Q: What does HSE12 give for SnCu₇ (#225)?
A: The N(E) within ~0.2 eV of EF is 0.227 states/eV per atom.

Q: What does PBEsol give for Heusler SnPd₂Ti (#225)?
A: The N(E) within ~0.2 eV of EF is 0.611 states/eV per atom and the average electron speed at the Fermi level is 3.430 10⁵ m/s.

Task: estimate the LDA result for CuAl (#191) (uniaxially strained by +2.4% along [11̄00]).
Answer: N(E) within ~0.2 eV of EF 0.292 states/eV per atom and uniaxial stress σ (positive in tension) 3.777 GPa

Task: estimate the LDA result for CSi3 (P-6m2).
Answer: N(E) within ~0.2 eV of EF 0.163 states/eV per atom

Q: What does TM give for In2Sb2S3Te3 (R-3m) (remark: doubtful)?
A: The N(E) within ~0.2 eV of EF is 0.242 states/eV per atom.

Q: What does HISS give for ordered HfIn₀.₅Ga₀.₅ (#123)?
A: The N(E) within ~0.2 eV of EF is 0.433 states/eV per atom, the arithmetic mean of the Voigt and Reuss shear moduli is 67.48 GPa, the Hill-averaged Young's modulus is 169.3 GPa, the stiffness matrix element C11 is 217.1 GPa, the stiffness matrix element C12 is 62.54 GPa and the stiffness matrix element C13 is 69.91 GPa.

Task: estimate the r2SCAN+SOC result for ZnAu₄Ge₂ (#123) (same cell size and shape as Rh₄ZnGe₂).
Answer: N(E) within ~0.2 eV of EF 0.261 states/eV per atom

Task: estimate the LDA result for Co₂BaSi₂ (#139).
Answer: N(E) within ~0.2 eV of EF 0.367 states/eV per atom

Task: estimate the HSE12s+SOC result for Nb₂TaCN₂ (#38).
Answer: N(E) within ~0.2 eV of EF 0.398 states/eV per atom

Task: estimate the LDA result for PbVO₂ (#166).
Answer: N(E) within ~0.2 eV of EF 0.991 states/eV per atom, average electron speed at the Fermi level 2.173 10⁵ m/s, degree of spin polarisation around EF 88.71 % and largest local magnetic moment (spin contribution) 1.490 μB

Task: estimate the HSE06 result for InNi₂PdSb (#156) (under 7.5 GPa pressure).
Answer: N(E) within ~0.2 eV of EF 0.359 states/eV per atom

Task: estimate the vdW-DF-cx result for MgRh2In (P4/mmm).
Answer: N(E) within ~0.2 eV of EF 0.363 states/eV per atom and average electron speed at the Fermi level 6.231 10⁵ m/s